Calculated properties

formula	case	functional	remark	average bond length in cation layer 1 from the surface (averaged over both surfaces) [angstrom]	average bond length in cation layer 2 from the surface (averaged over both surfaces) [angstrom]	average bond length in cation layer 3 from the surface (averaged over both surfaces) [angstrom]
vacuum-separated Hf0.5Zr0.5O2 (110) slab containing 6 cation planes and constructed from the tetragonal structure (space group P42/nmc)	indexed on a 3.6 × 3.6 × 5.2 Å cell, Hf and Zr in alternate planes, at -3% biaxial strain, bare	r²SCAN+rVV10	not checked against measurements; it may have no barrier to the lower form; only metastable	2.052	2.131	2.144